First-principles data

formula & system & functional & isotropic ¹⁴N hfcc [MHz] & ¹⁴N dipolar HFCC A_dip (A∥ = A_iso + 2A_dip) [MHz] & e²Qq/h (¹⁴N) [MHz] & N↑ − N↓ in the atom's Voronoi cell [electrons] \\
\hline
aluminum nitride & Ti–Ca defect pair (Ti_{Al}–Ca_{Al}), charge +1, spin 1/2, about C1 symmetry, nucleus: N with 3 Al at 1.90 to 1.94 Å and 1 Ca at 2.21 Å, with the most spin & DD-PBE0 on HSE06 geometries & 23.4 & 35.6 & 5.04 & 0.747 \\